DFT results

TiAl2 (Cmmm, #65), 0.2 at.% off stoichiometry on the Ti-rich side, lattice constants a < b
functional: PBEsol + transition-state theory with r2SCAN vibrations
remark: the same calculation in r2SCAN missed its lab check on diffusion in compounds; a lower path may exist
Arrhenius activation energy at 300 °C of the net-transport (not tracer) diffusivity of whole formula units (along b): 3.01 eV
log10 of the net-transport (not tracer) diffusivity of whole formula units in cm²/s at 100 °C (along b): -43.8
log10 of the net-transport (not tracer) diffusivity of whole formula units in cm²/s at 300 °C (along b): -29.6
log10 of the net-transport (not tracer) diffusivity of whole formula units in cm²/s at 400 °C (along b): -25.7

scandium monosilicide (Cmcm, #63), stoichiometric compound
functional: PBEsol + transition-state theory with r2SCAN vibrations
remark: the same calculation in r2SCAN missed its lab check on diffusion in compounds; a lower path may exist
Arrhenius activation energy at 300 °C of the net-transport (not tracer) diffusivity of whole formula units (along a): 4.52 eV
log10 of the net-transport (not tracer) diffusivity of whole formula units in cm²/s at 100 °C (along a): -61.2
log10 of the net-transport (not tracer) diffusivity of whole formula units in cm²/s at 300 °C (along a): -39.8
log10 of the net-transport (not tracer) diffusivity of whole formula units in cm²/s at 400 °C (along a): -33.9

AlCu (C2/m, #12), Cu excess of 0.2 at.%, monoclinic cell setting with β = 125°
functional: PBEsol + transition-state theory with r2SCAN vibrations
remark: the same calculation in r2SCAN missed its lab check on diffusion in compounds; leaves out a mechanism that could be faster; a lower path may exist
Arrhenius activation energy at 300 °C of the net-transport (not tracer) diffusivity of whole formula units (along a): 1.76 eV
log10 of the net-transport (not tracer) diffusivity of whole formula units in cm²/s at 100 °C (along a): -25.3
log10 of the net-transport (not tracer) diffusivity of whole formula units in cm²/s at 300 °C (along a): -16.7
log10 of the net-transport (not tracer) diffusivity of whole formula units in cm²/s at 400 °C (along a): -14.5

CaSi (Cmcm), stoichiometric crystal
functional: PBEsol + transition-state theory with r2SCAN vibrations
remark: the same calculation in r2SCAN missed its lab check on diffusion in compounds; a lower path may exist
Arrhenius activation energy at 300 °C of the net-transport (not tracer) diffusivity of whole formula units (along c): 2.77 eV
log10 of the net-transport (not tracer) diffusivity of whole formula units in cm²/s at 100 °C (along c): -38.1
log10 of the net-transport (not tracer) diffusivity of whole formula units in cm²/s at 300 °C (along c): -25.0
log10 of the net-transport (not tracer) diffusivity of whole formula units in cm²/s at 400 °C (along c): -21.4

Al3Os2 (I4/mmm, #139), Os excess of 0.2 at.%
functional: RPBE + transition-state theory with r2SCAN vibrations
remark: the same calculation in r2SCAN missed its lab check on diffusion in compounds; a lower path may exist; uses lower magnetic states in which it wasn't relaxed
Arrhenius activation energy at 300 °C of the net-transport (not tracer) diffusivity of whole formula units (along c): 3.76 eV
log10 of the net-transport (not tracer) diffusivity of whole formula units in cm²/s at 100 °C (along c): -52.5
log10 of the net-transport (not tracer) diffusivity of whole formula units in cm²/s at 300 °C (along c): -34.8
log10 of the net-transport (not tracer) diffusivity of whole formula units in cm²/s at 400 °C (along c): -29.9

Zr2Si (I4/mcm), 0.2 at.% excess Si
functional: r2SCAN + transition-state theory with r2SCAN vibrations
remark: this method missed its lab check on diffusion in compounds; a lower path may exist
Arrhenius activation energy at 300 °C of the net-transport (not tracer) diffusivity of whole formula units (along c): 3.95 eV
log10 of the net-transport (not tracer) diffusivity of whole formula units in cm²/s at 100 °C (along c): -57.2
log10 of the net-transport (not tracer) diffusivity of whole formula units in cm²/s at 300 °C (along c): -38.6
log10 of the net-transport (not tracer) diffusivity of whole formula units in cm²/s at 400 °C (along c): -33.4
prefactor of the net-transport (not tracer) diffusivity of whole formula units (along c): 0.0002 cm²/s
activation volume of the net-transport (not tracer) diffusivity of whole formula units (along c): 0.98 atomic volumes

AuAl (P21/m), 0.2 at.% excess Au, cell with β = 92°
functional: RPBE + transition-state theory with r2SCAN vibrations
remark: the same calculation in r2SCAN missed its lab check on diffusion in compounds; a lower path may exist
Arrhenius activation energy at 300 °C of the net-transport (not tracer) diffusivity of whole formula units (across (100)): 0.84 eV
log10 of the net-transport (not tracer) diffusivity of whole formula units in cm²/s at 100 °C (across (100)): -16.7
log10 of the net-transport (not tracer) diffusivity of whole formula units in cm²/s at 300 °C (across (100)): -12.5
log10 of the net-transport (not tracer) diffusivity of whole formula units in cm²/s at 400 °C (across (100)): -11.4

ruthenium aluminide (Pm-3m, #221), Ru excess of 0.2 at.%
functional: PBEsol + transition-state theory with r2SCAN vibrations
remark: the same calculation in r2SCAN missed its lab check on diffusion in compounds; uses lower magnetic states in which it wasn't relaxed; a lower path may exist
Arrhenius activation energy at 300 °C of the net-transport (not tracer) diffusivity of whole formula units: 4.03 eV
log10 of the net-transport (not tracer) diffusivity of whole formula units in cm²/s at 100 °C: -59.3
log10 of the net-transport (not tracer) diffusivity of whole formula units in cm²/s at 300 °C: -40.1
log10 of the net-transport (not tracer) diffusivity of whole formula units in cm²/s at 400 °C: -34.8

VSi2 (P6222), 0.2 at.% excess V
functional: r2SCAN + transition-state theory with r2SCAN vibrations
remark: this method missed its lab check on diffusion in compounds; leaves out a mechanism that could be faster; a lower path may exist
Arrhenius activation energy at 300 °C of the net-transport (not tracer) diffusivity of whole formula units (in the basal plane): 5.73 eV
log10 of the net-transport (not tracer) diffusivity of whole formula units in cm²/s at 100 °C (in the basal plane): -77.4
log10 of the net-transport (not tracer) diffusivity of whole formula units in cm²/s at 300 °C (in the basal plane): -50.4
log10 of the net-transport (not tracer) diffusivity of whole formula units in cm²/s at 400 °C (in the basal plane): -42.9
prefactor of the net-transport (not tracer) diffusivity of whole formula units (in the basal plane): 0.9 cm²/s
activation volume of the net-transport (not tracer) diffusivity of whole formula units (in the basal plane): 0.69 atomic volumes

pentamolybdenum trisilicide (I4/mcm, #140), stoichiometric compound
functional: PBEsol + transition-state theory with r2SCAN vibrations
remark: the same calculation in r2SCAN missed its lab check on diffusion in compounds; a lower path may exist
Arrhenius activation energy at 300 °C of the net-transport (not tracer) diffusivity of whole formula units (along c): 3.21 eV
log10 of the net-transport (not tracer) diffusivity of whole formula units in cm²/s at 100 °C (along c): -44.7
log10 of the net-transport (not tracer) diffusivity of whole formula units in cm²/s at 300 °C (along c): -29.5
log10 of the net-transport (not tracer) diffusivity of whole formula units in cm²/s at 400 °C (along c): -25.3

LaAl2 (Fd-3m, #227), Al excess of 0.2 at.%
functional: RPBE + transition-state theory with r2SCAN vibrations
remark: the same calculation in r2SCAN missed its lab check on diffusion in compounds; a lower path may exist
Arrhenius activation energy at 300 °C of the net-transport (not tracer) diffusivity of whole formula units: 1.53 eV
log10 of the net-transport (not tracer) diffusivity of whole formula units in cm²/s at 100 °C: -27.6
log10 of the net-transport (not tracer) diffusivity of whole formula units in cm²/s at 300 °C: -20.3
log10 of the net-transport (not tracer) diffusivity of whole formula units in cm²/s at 400 °C: -18.3

Al3Zr4 (P6/mmm, #191), stoichiometric compound
functional: r2SCAN + transition-state theory with r2SCAN vibrations
remark: this method missed its lab check on diffusion in compounds; leaves out a mechanism that could be faster; uses lower magnetic states in which it wasn't relaxed; a lower path may exist
Arrhenius activation energy at 300 °C of the net-transport (not tracer) diffusivity of whole formula units (in the basal plane): 4.94 eV
log10 of the net-transport (not tracer) diffusivity of whole formula units in cm²/s at 100 °C (in the basal plane): -66.6
log10 of the net-transport (not tracer) diffusivity of whole formula units in cm²/s at 300 °C (in the basal plane): -43.4
log10 of the net-transport (not tracer) diffusivity of whole formula units in cm²/s at 400 °C (in the basal plane): -36.9
prefactor of the net-transport (not tracer) diffusivity of whole formula units (in the basal plane): 1 cm²/s
activation volume of the net-transport (not tracer) diffusivity of whole formula units (in the basal plane): 0.80 atomic volumes

IrSi (Pnma), 0.2 at.% excess Ir
functional: RPBE + transition-state theory with r2SCAN vibrations
remark: the same calculation in r2SCAN missed its lab check on diffusion in compounds; the perfect crystal would probably distort at 0 K; the crystal distorts easily, so it may depend on the cell; may not be converged with the cell's size; a lower path may exist
Arrhenius activation energy at 300 °C of the net-transport (not tracer) diffusivity of whole formula units (along b): 1.96 eV
log10 of the net-transport (not tracer) diffusivity of whole formula units in cm²/s at 100 °C (along b): -31.0
log10 of the net-transport (not tracer) diffusivity of whole formula units in cm²/s at 300 °C (along b): -21.8
log10 of the net-transport (not tracer) diffusivity of whole formula units in cm²/s at 400 °C (along b): -19.2

YAl3 (P6_3/mmc, #194), Al excess of 0.2 at.%
functional: r2SCAN + transition-state theory with r2SCAN vibrations
remark: this method missed its lab check on diffusion in compounds; a lower path may exist
Arrhenius activation energy at 300 °C of the net-transport (not tracer) diffusivity of whole formula units (in the basal plane): 3.66 eV
log10 of the net-transport (not tracer) diffusivity of whole formula units in cm²/s at 100 °C (in the basal plane): -51.3
log10 of the net-transport (not tracer) diffusivity of whole formula units in cm²/s at 300 °C (in the basal plane): -34.0
log10 of the net-transport (not tracer) diffusivity of whole formula units in cm²/s at 400 °C (in the basal plane): -29.3
prefactor of the net-transport (not tracer) diffusivity of whole formula units (in the basal plane): 0.01 cm²/s
activation volume of the net-transport (not tracer) diffusivity of whole formula units (in the basal plane): 1.23 atomic volumes

dihafnium silicide (I4/mcm, #140), Hf excess of 0.2 at.%
functional: PBEsol + transition-state theory with r2SCAN vibrations
remark: the same calculation in r2SCAN missed its lab check on diffusion in compounds; a lower path may exist
Arrhenius activation energy at 300 °C of the net-transport (not tracer) diffusivity of whole formula units (along c): 2.43 eV
log10 of the net-transport (not tracer) diffusivity of whole formula units in cm²/s at 100 °C (along c): -36.2
log10 of the net-transport (not tracer) diffusivity of whole formula units in cm²/s at 300 °C (along c): -24.7
log10 of the net-transport (not tracer) diffusivity of whole formula units in cm²/s at 400 °C (along c): -21.5

Al3Ni5 (Cmmm, #65), ideal stoichiometry, b axis longer than a axis
functional: PBEsol + transition-state theory with r2SCAN vibrations
remark: the same calculation in r2SCAN missed its lab check on diffusion in compounds; a lower path may exist
Arrhenius activation energy at 300 °C of the net-transport (not tracer) diffusivity of whole formula units (along a): 3.65 eV
log10 of the net-transport (not tracer) diffusivity of whole formula units in cm²/s at 100 °C (along a): -49.2
log10 of the net-transport (not tracer) diffusivity of whole formula units in cm²/s at 300 °C (along a): -32.0
log10 of the net-transport (not tracer) diffusivity of whole formula units in cm²/s at 400 °C (along a): -27.3

MoAl5 (R-3c, #167), Mo excess of 0.2 at.%
functional: r2SCAN + transition-state theory with r2SCAN vibrations
remark: this method missed its lab check on diffusion in compounds; a lower path may exist
Arrhenius activation energy at 300 °C of the net-transport (not tracer) diffusivity of whole formula units (in the basal plane): 2.19 eV
log10 of the net-transport (not tracer) diffusivity of whole formula units in cm²/s at 100 °C (in the basal plane): -32.6
log10 of the net-transport (not tracer) diffusivity of whole formula units in cm²/s at 300 °C (in the basal plane): -22.3
log10 of the net-transport (not tracer) diffusivity of whole formula units in cm²/s at 400 °C (in the basal plane): -19.4
prefactor of the net-transport (not tracer) diffusivity of whole formula units (in the basal plane): 0.001 cm²/s
activation volume of the net-transport (not tracer) diffusivity of whole formula units (in the basal plane): 0.78 atomic volumes

AlHf (Cmcm, #63), stoichiometric compound
functional: RPBE + transition-state theory with r2SCAN vibrations
remark: the same calculation in r2SCAN missed its lab check on diffusion in compounds; a lower path may exist
Arrhenius activation energy at 300 °C of the net-transport (not tracer) diffusivity of whole formula units (along c): 3.82 eV
log10 of the net-transport (not tracer) diffusivity of whole formula units in cm²/s at 100 °C (along c): -52.4
log10 of the net-transport (not tracer) diffusivity of whole formula units in cm²/s at 300 °C (along c): -34.4
log10 of the net-transport (not tracer) diffusivity of whole formula units in cm²/s at 400 °C (along c): -29.4

Al3Ni2 (P-3m1, #164), Al excess of 0.2 at.%
functional: RPBE + transition-state theory with r2SCAN vibrations
remark: the same calculation in r2SCAN missed its lab check on diffusion in compounds; leaves out a mechanism that could be faster; a lower path may exist
Arrhenius activation energy at 300 °C of the net-transport (not tracer) diffusivity of whole formula units (in the basal plane): 2.68 eV
log10 of the net-transport (not tracer) diffusivity of whole formula units in cm²/s at 100 °C (in the basal plane): -38.9
log10 of the net-transport (not tracer) diffusivity of whole formula units in cm²/s at 300 °C (in the basal plane): -26.5
log10 of the net-transport (not tracer) diffusivity of whole formula units in cm²/s at 400 °C (in the basal plane): -22.9

NiSi (Pnma), stoichiometric crystal
functional: r2SCAN + transition-state theory with r2SCAN vibrations
remark: this method missed its lab check on diffusion in compounds; a lower path may exist
Arrhenius activation energy at 300 °C of the net-transport (not tracer) diffusivity of whole formula units (along a): 3.39 eV
log10 of the net-transport (not tracer) diffusivity of whole formula units in cm²/s at 100 °C (along a): -45.9
log10 of the net-transport (not tracer) diffusivity of whole formula units in cm²/s at 300 °C (along a): -29.9
log10 of the net-transport (not tracer) diffusivity of whole formula units in cm²/s at 400 °C (along a): -25.5
prefactor of the net-transport (not tracer) diffusivity of whole formula units (along a): 0.8 cm²/s
activation volume of the net-transport (not tracer) diffusivity of whole formula units (along a): 0.80 atomic volumes

Cu3Al (Pmmn), stoichiometric crystal, with the a axis shorter than b
functional: PBEsol + transition-state theory with r2SCAN vibrations
remark: the same calculation in r2SCAN missed its lab check on diffusion in compounds; leaves out a mechanism that could be faster; a lower path may exist
Arrhenius activation energy at 300 °C of the net-transport (not tracer) diffusivity of whole formula units (along a): 2.21 eV
log10 of the net-transport (not tracer) diffusivity of whole formula units in cm²/s at 100 °C (along a): -30.9
log10 of the net-transport (not tracer) diffusivity of whole formula units in cm²/s at 300 °C (along a): -20.4
log10 of the net-transport (not tracer) diffusivity of whole formula units in cm²/s at 400 °C (along a): -17.5

zirconium monosilicide (Cmcm, #63), stoichiometric compound
functional: PBEsol + transition-state theory with r2SCAN vibrations
remark: the same calculation in r2SCAN missed its lab check on diffusion in compounds; a lower path may exist
Arrhenius activation energy at 300 °C of the net-transport (not tracer) diffusivity of whole formula units (along c): 5.81 eV
log10 of the net-transport (not tracer) diffusivity of whole formula units in cm²/s at 100 °C (along c): -78.4
log10 of the net-transport (not tracer) diffusivity of whole formula units in cm²/s at 300 °C (along c): -51.0
log10 of the net-transport (not tracer) diffusivity of whole formula units in cm²/s at 400 °C (along c): -43.4

NiAl3 (Pnma, #62), Al excess of 0.2 at.%
functional: r2SCAN + transition-state theory with r2SCAN vibrations
remark: this method missed its lab check on diffusion in compounds; leaves out a mechanism that could be faster; a lower path may exist
Arrhenius activation energy at 300 °C of the net-transport (not tracer) diffusivity of whole formula units (along b): 2.40 eV
log10 of the net-transport (not tracer) diffusivity of whole formula units in cm²/s at 100 °C (along b): -34.3
log10 of the net-transport (not tracer) diffusivity of whole formula units in cm²/s at 300 °C (along b): -23.0
log10 of the net-transport (not tracer) diffusivity of whole formula units in cm²/s at 400 °C (along b): -19.9
prefactor of the net-transport (not tracer) diffusivity of whole formula units (along b): 0.01 cm²/s
activation volume of the net-transport (not tracer) diffusivity of whole formula units (along b): 0.37 atomic volumes

palladium monosilicide (Pnma, #62), Si excess of 0.2 at.%
functional: RPBE + transition-state theory with r2SCAN vibrations
remark: the same calculation in r2SCAN missed its lab check on diffusion in compounds; a lower path may exist
Arrhenius activation energy at 300 °C of the net-transport (not tracer) diffusivity of whole formula units (along c): 2.11 eV
log10 of the net-transport (not tracer) diffusivity of whole formula units in cm²/s at 100 °C (along c): -30.7
log10 of the net-transport (not tracer) diffusivity of whole formula units in cm²/s at 300 °C (along c): -20.4
log10 of the net-transport (not tracer) diffusivity of whole formula units in cm²/s at 400 °C (along c): -17.6